Simulation summary

Calculations on a lone copper adatom at a B step on Cu(111) whose edge has antimony in every second site with r2SCAN+rVV10 (remark: this method missed its lab check on barriers; the adatom is metastable, as it's lower once it enters or rearranges the surface; it may sink or react before it hops; the added element's arrangement is assumed) yield a hopping activation energy on the upper side of the step, on the terrace of 0.093 eV, a diffusion barrier for hopping along the lower step edge of 0.309 eV, a downhill hopping barrier across the step, from the upper edge of 1.405 eV, an Ehrlich–Schwoebel barrier for hopping (step-descent saddle energy minus terrace saddle energy) of 1.311 eV, a descent saddle-point energy for the exchange mechanism, relative to the upper-edge adsorption site of 0.317 eV and an Ehrlich–Schwöbel barrier via atomic exchange (saddle-point energy at the step minus that on the terrace) of 0.223 eV.